ordered GaSe₀.₅S₀.₅ in P6̄m2 by PBE+D3(BJ) → enthalpy of formation -0.63 eV/atom
H₄NiO₂BrCl in Cm by MS2 (remark: doubtful: it includes the strain energy of another functional's geometry) → enthalpy of formation -0.93 eV/atom
ReWS₃Te in P3m1 by DFT-PBE (remark: doubtful: it includes the strain energy of another functional's geometry) → enthalpy of formation -0.32 eV/atom
Ga₂Pt₂Y in I4/mmm by DFT-PBE → enthalpy of formation -0.87 eV/atom
Sn2GeSi5 in R3m by DFT-PBE → enthalpy of formation 0.16 eV/atom
Ga2AlSb3 in P3m1 by PBE+D3(BJ) → enthalpy of formation -0.11 eV/atom
Co₆ZrGe₆ in P6/mmm by rev-vdW-DF2 (remark: doubtful: it includes the strain energy of another functional's geometry) → enthalpy of formation -0.36 eV/atom
BiSb5Se6 in P3m1 by DFT (LDA) (remark: doubtful: it includes the strain energy of another functional's geometry) → enthalpy of formation -0.26 eV/atom